DFT results

r²SCAN+rVV10 on rescaled r²SCAN geometries predicts that He at a vacancy trap on the N sublattice of MoN (space group Pnma) (He coordinated by 4 Mo and 3 N, vacancy formation energy included, He referenced to He gas and removed N to elemental N) (remark: not checked against measurements; the defect's cell may have distorted, which slightly raises its energy) has a solution energy (without zero-point energy) of 5.83 eV and a solution energy (with zero-point energy from r2SCAN) of 5.93 eV.